Computed values

In experiments on undoped Al2S3 (α, P61), the band gap is 4.1 eV (300 K). Calculations on a Te atom occupying a S lattice site (Te_S) (3-fold site) in dialuminum trisulfide in I4_1md (1 in every 24 substituted) with rev-vdW-DF2 yield a computed largest energy gap near the Fermi level of 2.686 eV and a computed energy separation between the highest filled and lowest empty states of 2.686 eV.
In experiments on undoped Cu2CdGeSe4 (α, stannite type, I-42m), the band gap is 1.2 eV. With HSE06, we obtain for a Sn atom occupying a Ge lattice site (Sn_Ge) in stannite copper cadmium germanium selenide (1 in every 8 substituted) a computed largest energy gap near the Fermi level of 0.867 eV and a computed energy separation between the highest filled and lowest empty states of 0.867 eV.
With DD-r²SCANH, we obtain for a Sb atom occupying a P lattice site (Sb_P) (site 2 of 2) in calcium monophosphide in P-62m (1 in every 36 substituted) a computed largest energy gap near the Fermi level of 1.273 eV and a computed energy separation between the highest filled and lowest empty states of 1.273 eV.
With N12-SX, we obtain for CuPN2 in I-42d a computed largest energy gap near the Fermi level of 3.191 eV and a computed energy separation between the highest filled and lowest empty states of 3.191 eV.
With HSE06, we obtain for a neutral Se-site vacancy (V_Se) (site 2 of 2) in Na2Al2SSe3 in C2 (48-atom host supercell) a computed largest energy gap near the Fermi level of 3.402 eV and a computed energy separation between the highest filled and lowest empty states of 3.402 eV.
Calculations on a Si atom occupying a Sb lattice site (Si_Sb) (next to 3 Al and 1 Ga) in Ga6AlAs5Sb2 in P1 (1 in every 6 substituted) with HSE06 yield a computed largest energy gap near the Fermi level of 0.373 eV and a computed energy separation between the highest filled and lowest empty states of 0.000 eV.
With HSE06, we obtain for a neutral O-site vacancy (V_O) (next to 1 Mg and 3 Zn) in MgCdZnO3 in P6_3mc (48-atom host supercell) a computed largest energy gap near the Fermi level of 0.598 eV and a computed energy separation between the highest filled and lowest empty states of 0.598 eV.
Calculations on a S atom occupying a N lattice site (S_N) in ThCdNAs in R-3m (1 in every 8 substituted) with HSE06 yield a computed largest energy gap near the Fermi level of 0.625 eV, a computed energy separation between the highest filled and lowest empty states of 0.625 eV, a total spin moment m_s of the cell of 1 μ_B and a largest local magnetic moment (spin contribution) of 0.054 μ_B.
Calculations on a neutral Ti antisite on the Hf site (Ti_Hf) (site 1 of 2) in Pb3Hf2TiO9 in P3m1 (30-atom host supercell) with LDA+U yield a computed largest energy gap near the Fermi level of 2.787 eV and a computed energy separation between the highest filled and lowest empty states of 2.787 eV.
Calculations on a neutral Na-on-Li antisite in Na2Li2SrP2 in R-3m (49-atom cell) with r2SCAN yield a computed largest energy gap near the Fermi level of 1.526 eV and a computed energy separation between the highest filled and lowest empty states of 1.526 eV.
Calculations on a neutral Sr antisite on the Ba site (Sr_Ba) (site 1 of 2) in Ba2SrPbSe4 in P2/m (32-atom host supercell) with LDA yield a computed largest energy gap near the Fermi level of 2.186 eV and a computed energy separation between the highest filled and lowest empty states of 2.186 eV.
With r2SCAN, we obtain for Ge substituting for C in RbCuC2 in P42/mmc (1 in 16) a computed largest energy gap near the Fermi level of 1.351 eV and a computed energy separation between the highest filled and lowest empty states of 1.351 eV.